Calculated properties

Calculations on Ta3Nb3Co4Cu2 (I4/mmm) with AM05 (remark: doubtful: it includes the strain energy of another functional's geometry) yield an energy of mixing ΔE$_{mix}$ (reference states: Ta$_{3}$Co$_{2}$Cu and Nb$_{3}$Co$_{2}$Cu, both in space group P4/mmm) of 0.984 meV atom⁻¹. With PET-OMat-S (machine-learned potential), we obtain for CoAg3Cu2 (P3m1) an arithmetic mean of the Voigt and Reuss shear moduli of 33.92 GPa, a Young's modulus (Voigt–Reuss–Hill average) of 92.54 GPa, a C$_{11}$ of 176.2 GPa, a C$_{12}$ of 95.63 GPa, a C$_{13}$ of 75.73 GPa and a C$_{33}$ of 174.8 GPa. With r2SCAN meta-GGA, we obtain for Ru$_{2}$Co$_{3}$Ni$_{5}$Ag$_{6}$ (P1) a net magnetization of 0.80 μB/atom. With r2SCAN+D3(BJ), we obtain for I at the Te position (site 2 of 4) in Sb$_{6}$S$_{2}$Te$_{7}$ (C2/m) (on 1 of 21 sublattice sites) (remark: doubtful: the cells may differ in a second way, such as a distortion that only some of them made, so their differences needn't come from the stated change) an energy of substitution of -0.09 eV. With DFT (PBEsol), we obtain for the (110) surface of MnN (I4/m) (5.3 Å film) a work function of 5.30 eV. Calculations on the LaCoPdP$_{2}$(110) surface (P4/nmm) (4.1 Å thick film) with r2SCAN+rVV10 yield an electronic DOS in a window of about ±0.2 eV centered on the Fermi energy of 0.466 states/eV per atom. With r2SCAN+rVV10, we obtain for FeCoTe4 (P2/m) a cell parameter a of 5.652 Å, a cell parameter along the b axis of 3.731 Å, a c of 6.705 Å, a ρ of 7.346 g/cm3, a mean nearest-neighbour distance of 2.554 Å and an interaxial angle β in the conventional cell of 92.14 °. Calculations on Hg at the Cd position (site 4 of 4) in Cd$_{2}$ZnS$_{2}$Se (P1) (on 1 of 8 sublattice sites) with HSE06 hybrid DFT yield a calculated largest energy gap near the Fermi level of 1.669 eV and a calculated HOMO-LUMO gap of 1.669 eV. With HSE06 hybrid DFT, we obtain for Cs2AuMnBr6 (I4/mmm) a largest single-site spin moment (m$_{max}$) of 4.122 μB. Calculations on Tl$_{2}$InTiCl$_{6}$ (R$\bar{3}$) with DFT (PBEsol) yield an aggregate shear-wave velocity V$_{S}$ of 0.989 km s⁻¹ and a Debye temperature from elastic constants of 108.8 K. With MACE-MPA-0 (machine-learned potential), we obtain for a neutral S antisite on the Pb site (site 4 of 4) in Pb$_{7}$SnS$_{8}$ (P4/mmm) (32-atom supercell, elemental reference states) (remark: doubtful: the cell's symmetry or starting geometry may have kept it from a lower structure) an energy of formation of 3.56 eV. Calculations on Mg$_{8}$PSe$_{7}$ (Imma) (pair arrangement: intermediate) with PBEsol+SOC yield a M$_{tot}$ per cell of 1.997 μB, a largest single-site spin moment (m$_{max}$) of 0.296 μB and a max. abs. orbital moment on a single atom of 0.002 μB. With HSE06 hybrid DFT, we obtain for Ge substituting for N (3-fold site) in Si2CN4 (Pc) (1 in 16) an average distance from the impurity site to the 3 nearest atoms of 2.274 Å. With r2SCAN+SOC, we obtain for La$_{6}$ZnIn (I4/mmm) a calculated bandgap energy of 0.00 eV. With WC, we obtain for a neutral Pd antisite on the Au site in PdAu$_{2}$Ag$_{5}$ (Pbam) (32-atom supercell, elemental reference states) (remark: doubtful: it includes the strain energy of another functional's geometry) an energy of formation of 0.06 eV. With DFT (PBEsol), we obtain for Pt$_{7}$Ni$_{2}$ (P$\bar{3}$1m) an electronic DOS in a window of about ±0.2 eV centered on the Fermi energy of 1.605 states/eV per atom, a spin polarisation near the Fermi level of -39.41 %, an arithmetic mean of the Voigt and Reuss shear moduli of 90.87 GPa, a Young's modulus (Voigt–Reuss–Hill average) of 245.1 GPa, a C$_{11}$ of 414.2 GPa and a C$_{12}$ of 210.0 GPa.